DFT results

When the P_O defect in IGZO [P2/m] (no cation disorder, O site with first shell of 2 Ga + 2 Zn at mean distance 2.03 Å, net spin moment 1 μB in charge state +2 and 0 μB in charge state +1) is calculated with DD-r2SCAN + one-dimensional multiphonon theory with HSE06 coupling (remark: one charge is never the lowest (negative U); depends on where the coupling is taken; such values missed their lab check badly, and real capture can be far faster), the direct multiphonon capture cross-section at 300 K (hole capture at charge +1) is 1.7e-20 cm².

We ran transition-state theory on r2SCAN+rVV10 on the reaction HfI4 → HfI3* + I* on bare C54-TiSi2(001) slab (at a gas pressure of 10 Pa, in a 1.57 nm² simulation cell) (remark: this method missed its lab check on sticking probabilities; other bonds change too; the product can fall back, so it assumes a further step that takes 1 s; the saddle may be that of another motion; the slab has a lower form) and found that its log10 of the net rate per site in s⁻¹, ignoring competing reactions (150 °C) is -2.8, its log10 of the net rate per site in s⁻¹, ignoring competing reactions (250 °C) is -2.1, its log10 of the net rate per site in s⁻¹, ignoring competing reactions (350 °C) is -1.7 and its log10 of the net rate per site in s⁻¹, ignoring competing reactions (450 °C) is -1.4.

When ZrO2:Ba (Pca2₁, 3.12% cation-site substitution, 1.56% of O sites vacant for charge balance) ((001) film, 0% biaxial strain, one Zr31BaO63 SQS) is calculated with DFT-PBEsol (remark: not checked against measurements), the lattice constant a is 5.276 Å, the lattice constant b is 5.052 Å and the lattice constant c is 5.098 Å.

When H_i-F_i in baddeleyite (zirconia) (charge -1, spin 1/2, about C1 symmetry, nucleus: Zr with 7 O at 2.06 to 2.23 Å, 3.42 Å from the atom with the most spin) is calculated with DFT-HSE06 (remark: this charge is never the stable one), the net spin on the atom (in its Voronoi cell) is 0.030 electrons, the net s spin on the atom (in its PAW sphere) is 0.004 electrons and the net d spin on the atom (in its PAW sphere) is 0.023 electrons.

When the Pt_i defect in alpha-quartz silica [P3221] (total magnetic moment 1 μB for q = -1 and 0 μB for q = -2, metastable configuration at q = -1) is calculated with HISS (remark: one charge is never the lowest (negative U); such values missed their lab check), the relaxation energy (charge -1, from the geometry of charge -2) is 1.00 eV, the Huang Rhys factor (charge -1, from the geometry of charge -2) is 41, the effective phonon energy (charge -1, along the -1/-2 configuration coordinate) is 18 meV, the relaxation energy (charge -2, from the geometry of charge -1) is 1.10 eV, the Huang Rhys factor (charge -2, from the geometry of charge -1) is 47 and the effective phonon energy (charge -2, along the -1/-2 configuration coordinate) is 17 meV.

When the SiI* + H* → HI* + Si* step on the Si-terminated (10-12) facet of NbSi2 is calculated with harmonic transition-state theory on RPBE//rev-vdW-DF2 (remark: a pose with a barely broken bond is lower; the saddle is mainly another motion than the bond's breaking), the log10 of the forward rate constant in s⁻¹ (200 °C, per site at unit coverages) is -6.8, the log10 of the forward rate constant in s⁻¹ (300 °C, per site at unit coverages) is -3.2 and the log10 of the forward rate constant in s⁻¹ (400 °C, per site at unit coverages) is -0.6.

When a C atom (bonded to N and 2 C; C-N 1.36 Å, C-C 1.40 to 1.41 Å) of intact adsorbed benzotriazole on clean α-Al2O3(0001) (surface concentration Γ = 0.73 nm⁻²) is calculated with HSE06 ΔSCF on r2SCAN+rVV10 geometries (remark: its lab check passed, but had no case like this), the core-level C 1s binding energy (from the vacuum level of the adsorbate-free surface, calibrated to one measured line) is 291.00 eV.

We ran binary-encounter-Bethe (BEB) theory on Hartree-Fock orbitals with an ωB97M-V threshold on gaseous SnEtCl (name: chloro(ethyl)tin) (remark: not checked against measurements) and found that its total electron-impact ionization cross section at 10 eV is 0.408 Å², its total electron-impact ionization cross section at 12 eV is 0.968 Å², its total electron-impact ionization cross section at 15 eV is 2.68 Å², its total electron-impact ionization cross section at 20 eV is 5.86 Å², its total electron-impact ionization cross section at 30 eV is 9.92 Å² and its total electron-impact ionization cross section at 50 eV is 12.8 Å².